C6H10N6O4 (P-1) by r2SCAN+rVV10 shifted to the HSE06 gap => photon energy at which the direct absorption coefficient reaches 1 μm⁻¹ 5.68 eV, calculated absorption onset relative to the band gap 0.05 eV, photon energy at which the direct absorption coefficient reaches 10 μm⁻¹ 5.72 eV, α_dir(589 nm) 0.00 per μm, ideal solar cell efficiency for a 0.5 μm thick absorber with direct absorption only 0.0 %
LuPbF5 (C2/c, #15) by r2SCAN shifted to the HSE06 gap+SOC => photon energy at which the direct absorption coefficient reaches 1 μm⁻¹ 6.03 eV, calculated absorption onset relative to the band gap 0.16 eV, photon energy at which the direct absorption coefficient reaches 10 μm⁻¹ 6.32 eV, α_dir(589 nm) 0.00 per μm, ideal solar cell efficiency for a 0.5 μm thick absorber with direct absorption only 0.0 %
Mo2GaAgO8 (P-3m1, #164) by r2SCAN shifted to the HSE06 gap => photon energy at which the direct absorption coefficient reaches 1 μm⁻¹ 4.69 eV, calculated absorption onset relative to the band gap 0.08 eV, photon energy at which the direct absorption coefficient reaches 10 μm⁻¹ 4.88 eV, α_dir(589 nm) 0.00 per μm, ideal solar cell efficiency for a 0.5 μm thick absorber with direct absorption only 0.0 %
Y2BaO4 (Cmcm, #63) by r2SCAN shifted to the HSE06 gap => photon energy at which the direct absorption coefficient reaches 1 μm⁻¹ 4.99 eV, calculated absorption onset relative to the band gap 0.58 eV, photon energy at which the direct absorption coefficient reaches 10 μm⁻¹ 6.02 eV, α_dir(589 nm) 0.00 per μm, ideal solar cell efficiency for a 0.5 μm thick absorber with direct absorption only 0.0 %
DyPm3O6 (R-3, #148) by r2SCAN shifted to the HSE06 gap (remark: 4f levels left out) => photon energy at which the direct absorption coefficient reaches 1 μm⁻¹ 5.58 eV, calculated absorption onset relative to the band gap 0.11 eV, photon energy at which the direct absorption coefficient reaches 10 μm⁻¹ 6.38 eV, α_dir(589 nm) 0.00 per μm, ideal solar cell efficiency for a 0.5 μm thick absorber with direct absorption only 0.0 %
SrAsF10B (Pnma, #62) by r2SCAN shifted to the HSE06 gap => photon energy at which the direct absorption coefficient reaches 1 μm⁻¹ 8.69 eV, calculated absorption onset relative to the band gap 0.67 eV, photon energy at which the direct absorption coefficient reaches 10 μm⁻¹ 9.20 eV, α_dir(589 nm) 0.00 per μm, ideal solar cell efficiency for a 0.5 μm thick absorber with direct absorption only 0.0 %
C14H9N3O3 (P2_1, #4) by r2SCAN+rVV10 shifted to the HSE06 gap => photon energy at which the direct absorption coefficient reaches 1 μm⁻¹ 3.13 eV, calculated absorption onset relative to the band gap 0.09 eV, photon energy at which the direct absorption coefficient reaches 10 μm⁻¹ 3.96 eV, α_dir(589 nm) 0.00 per μm, ideal solar cell efficiency for a 0.5 μm thick absorber with direct absorption only 2.6 %
C10H16Cu3N10Zn (P-1, #2) by r2SCAN+rVV10 shifted to the HSE06 gap => photon energy at which the direct absorption coefficient reaches 1 μm⁻¹ 5.19 eV, calculated absorption onset relative to the band gap 1.60 eV, photon energy at which the direct absorption coefficient reaches 10 μm⁻¹ 5.37 eV, α_dir(589 nm) 0.00 per μm, ideal solar cell efficiency for a 0.5 μm thick absorber with direct absorption only 0.0 %
MgAgKF4 (I4mm, #107) by r2SCAN shifted to the HSE06 gap => photon energy at which the direct absorption coefficient reaches 1 μm⁻¹ 5.41 eV, calculated absorption onset relative to the band gap 0.76 eV, photon energy at which the direct absorption coefficient reaches 10 μm⁻¹ 6.95 eV, α_dir(589 nm) 0.00 per μm, ideal solar cell efficiency for a 0.5 μm thick absorber with direct absorption only 0.0 %
RbHPO3F (P2_1/c, #14) by r2SCAN shifted to the HSE06 gap => photon energy at which the direct absorption coefficient reaches 1 μm⁻¹ 7.95 eV, calculated absorption onset relative to the band gap 0.80 eV, photon energy at which the direct absorption coefficient reaches 10 μm⁻¹ 9.25 eV, α_dir(589 nm) 0.00 per μm, ideal solar cell efficiency for a 0.5 μm thick absorber with direct absorption only 0.0 %
MgV2O10P2 (C2/m, #12) by r2SCAN+U shifted to the HSE06 gap => photon energy at which the direct absorption coefficient reaches 1 μm⁻¹ 3.91 eV, calculated absorption onset relative to the band gap 0.08 eV, photon energy at which the direct absorption coefficient reaches 10 μm⁻¹ 5.65 eV, α_dir(589 nm) 0.00 per μm, ideal solar cell efficiency for a 0.5 μm thick absorber with direct absorption only 0.1 %
Mg2K3Br7 (Cmmm, #65) by r2SCAN+rVV10 shifted to the HSE06 gap => photon energy at which the direct absorption coefficient reaches 1 μm⁻¹ 4.86 eV, calculated absorption onset relative to the band gap 0.37 eV, photon energy at which the direct absorption coefficient reaches 10 μm⁻¹ 5.91 eV, α_dir(589 nm) 0.00 per μm, ideal solar cell efficiency for a 0.5 μm thick absorber with direct absorption only 0.0 %
BaGa2O3S (Imm2) by r2SCAN shifted to the HSE06 gap => photon energy at which the direct absorption coefficient reaches 1 μm⁻¹ 4.48 eV, calculated absorption onset relative to the band gap 0.10 eV, photon energy at which the direct absorption coefficient reaches 10 μm⁻¹ 5.26 eV, α_dir(589 nm) 0.00 per μm, ideal solar cell efficiency for a 0.5 μm thick absorber with direct absorption only 0.0 %
PtCuF6 (P-1, #2) by r2SCAN shifted to the HSE06 gap => photon energy at which the direct absorption coefficient reaches 1 μm⁻¹ 3.29 eV, calculated absorption onset relative to the band gap 0.07 eV, photon energy at which the direct absorption coefficient reaches 10 μm⁻¹ 4.20 eV, α_dir(589 nm) 0.00 per μm, ideal solar cell efficiency for a 0.5 μm thick absorber with direct absorption only 1.7 %
beta-LiUO6As by r2SCAN shifted to the HSE06 gap => photon energy at which the direct absorption coefficient reaches 1 μm⁻¹ 4.82 eV, calculated absorption onset relative to the band gap 0.23 eV, photon energy at which the direct absorption coefficient reaches 10 μm⁻¹ 5.23 eV, α_dir(589 nm) 0.00 per μm, ideal solar cell efficiency for a 0.5 μm thick absorber with direct absorption only 0.0 %
InMnTlBr6 (P-31c, #163) by r2SCAN+U+rVV10 shifted to the HSE06 gap => photon energy at which the direct absorption coefficient reaches 1 μm⁻¹ 3.25 eV, calculated absorption onset relative to the band gap 0.24 eV, photon energy at which the direct absorption coefficient reaches 10 μm⁻¹ 4.28 eV, α_dir(589 nm) 0.00 per μm, ideal solar cell efficiency for a 0.5 μm thick absorber with direct absorption only 2.3 %
SrScCmO4 (Cmc2_1, #36) by r2SCAN shifted to the HSE06 gap => photon energy at which the direct absorption coefficient reaches 1 μm⁻¹ 5.09 eV, calculated absorption onset relative to the band gap 0.13 eV, photon energy at which the direct absorption coefficient reaches 10 μm⁻¹ 5.32 eV, α_dir(589 nm) 0.00 per μm, ideal solar cell efficiency for a 0.5 μm thick absorber with direct absorption only 0.0 %
MgGeO3 (P21/m) by r2SCAN+rVV10 shifted to the HSE06 gap => photon energy at which the direct absorption coefficient reaches 1 μm⁻¹ 5.30 eV, calculated absorption onset relative to the band gap 0.22 eV, photon energy at which the direct absorption coefficient reaches 10 μm⁻¹ 5.94 eV, α_dir(589 nm) 0.00 per μm, ideal solar cell efficiency for a 0.5 μm thick absorber with direct absorption only 0.0 %
C8H8N2S2 (P2_1/c, #14) by r2SCAN+rVV10 shifted to the HSE06 gap => photon energy at which the direct absorption coefficient reaches 1 μm⁻¹ 3.19 eV, calculated absorption onset relative to the band gap 0.04 eV, photon energy at which the direct absorption coefficient reaches 10 μm⁻¹ 3.57 eV, α_dir(589 nm) 0.00 per μm, ideal solar cell efficiency for a 0.5 μm thick absorber with direct absorption only 2.8 %
UFrCl6 (R-3m, #166) by r2SCAN+U shifted to the HSE06 gap => photon energy at which the direct absorption coefficient reaches 1 μm⁻¹ 3.87 eV, calculated absorption onset relative to the band gap 0.31 eV, photon energy at which the direct absorption coefficient reaches 10 μm⁻¹ 4.11 eV, α_dir(589 nm) 0.00 per μm, ideal solar cell efficiency for a 0.5 μm thick absorber with direct absorption only 0.1 %
FeAgF5 (C2/c, #15) by r2SCAN+U shifted to the HSE06 gap => photon energy at which the direct absorption coefficient reaches 1 μm⁻¹ 3.19 eV, calculated absorption onset relative to the band gap 0.24 eV, photon energy at which the direct absorption coefficient reaches 10 μm⁻¹ 3.57 eV, α_dir(589 nm) 0.00 per μm, ideal solar cell efficiency for a 0.5 μm thick absorber with direct absorption only 2.6 %
BiLi5O5 (C2/m, #12) by r2SCAN shifted to the HSE06 gap => photon energy at which the direct absorption coefficient reaches 1 μm⁻¹ 3.75 eV, calculated absorption onset relative to the band gap 0.71 eV, photon energy at which the direct absorption coefficient reaches 10 μm⁻¹ 4.02 eV, α_dir(589 nm) 0.00 per μm, ideal solar cell efficiency for a 0.5 μm thick absorber with direct absorption only 0.4 %
CsMgPO4 (Pnma) by r2SCAN shifted to the HSE06 gap => photon energy at which the direct absorption coefficient reaches 1 μm⁻¹ 7.79 eV, calculated absorption onset relative to the band gap 1.50 eV, photon energy at which the direct absorption coefficient reaches 10 μm⁻¹ 8.20 eV, α_dir(589 nm) 0.00 per μm, ideal solar cell efficiency for a 0.5 μm thick absorber with direct absorption only 0.0 %
Pb2Rb2Ge2O7 (P-3m1, #164) by r2SCAN shifted to the HSE06 gap => photon energy at which the direct absorption coefficient reaches 1 μm⁻¹ 4.46 eV, calculated absorption onset relative to the band gap 0.18 eV, photon energy at which the direct absorption coefficient reaches 10 μm⁻¹ 4.60 eV, α_dir(589 nm) 0.00 per μm, ideal solar cell efficiency for a 0.5 μm thick absorber with direct absorption only 0.0 %